DFT results

- isolated slab with 5 metal-atom layers built from bulk Fm-3m HfO2 in the (100) orientation, symmetry-restricted, without adsorbates: r2SCAN+rVV10 (remark: this method missed its lab check; keeps its phase only while its symmetry is held) cation layer 1–2 spacing change vs. bulk (layer 1 at surface, avg. of both sides) 2.9 %, cation layer 2–3 spacing change vs. bulk (layer 1 at surface, avg. of both sides) 0.8 %
- unsupported 6-cation-layer ZrO2 (010) slab cleaved from the antipolar Pbca phase, indices for (a, b, c) = (10.1, 5.3, 5.1) Å, 2 H2O(ads) per 51 Å² on each side: r2SCAN+rVV10 (remark: not checked against measurements) cation layer 1–2 spacing change vs. bulk (layer 1 at surface, avg. of both sides) -2.4 %, cation layer 2–3 spacing change vs. bulk (layer 1 at surface, avg. of both sides) 0.6 %, cation layer 3–4 spacing change vs. bulk (layer 1 at surface, avg. of both sides) -0.2 %
- freestanding (-101)-oriented monoclinic Hf0.5Zr0.5O2 (P21/c) thin film with a thickness of 8 cation layers, interleaved Hf and Zr atomic planes, adsorbate-free: r2SCAN+rVV10 (remark: this method missed its lab check) cation layer 1–2 spacing change vs. bulk (layer 1 at surface, avg. of both sides) -12.4 %, cation layer 2–3 spacing change vs. bulk (layer 1 at surface, avg. of both sides) -5.7 %, cation layer 3–4 spacing change vs. bulk (layer 1 at surface, avg. of both sides) 1.6 %, cation layer 4–5 spacing change vs. bulk (layer 1 at surface, avg. of both sides) -3.5 %